DFT results

Task: estimate the r²SCAN on HSE06 geometries result for Fe_Al in corundum (Al2O3) (charge +2, spin 3/2, about C3 symmetry, nucleus: Al with 6 O at 1.85 to 1.95 Å, 3.3 Å from the atom with the most spin, mean of 3 alike).
Answer: ²⁷Al quadrupolar coupling constant 3.47 MHz and Voronoi atomic spin population ρ 0.003 electrons

Q: What does PBEsol on HSE06 geometries give for Si on N's site in wurtzite AlN [P63mc] (charge +1, spin 1, about Cs symmetry, nucleus: Al with 3 N at 1.84 to 1.87 Å and 1 Si at 2.31 Å, 2.31 Å from the atom with the most spin, mean of 2 alike)?
A: The ²⁷Al quadrupolar coupling constant is 8.29 MHz and the Voronoi atomic spin population ρ is 0.117 electrons.